DFT results

When monoclinic Yb<sub>2</sub>GeS<sub>4</sub> (P2<sub>1</sub>/m) is calculated with HSE06, the calculated least direct gap is 1.84 eV, the calculated band gap with spin-orbit coupling is 1.24 eV and the calculated least direct gap with spin-orbit coupling is 1.26 eV.
When SrInPuCl6 (P-31c) is calculated with r²SCAN+rVV10, the site moments (Pu) is 4.71 μB.
When monoclinic Ca<sub>4</sub>SrP<sub>8</sub> (C2/m) is calculated with r²SCAN shifted to the HSE06 gap, the refractive index at long wavelengths is 2.86, the electronic permittivity is 8.18, the refractive index at 589 nm is 3.37, the birefringence at long wavelengths is 0.154, the birefringence at 589 nm is 0.281 and the onset of direct absorption at 1 per μm is 2.19 eV.
We ran r²SCAN+rVV10 shifted to the HSE06 gap on rocksalt sodium iodide and found that its onset of direct absorption at 10 per μm is 5.68 eV, its direct absorption at 589 nm is 0.00 per μm and its efficiency of an ideal solar cell 0.5 μm thick by direct absorption is 0.0 %.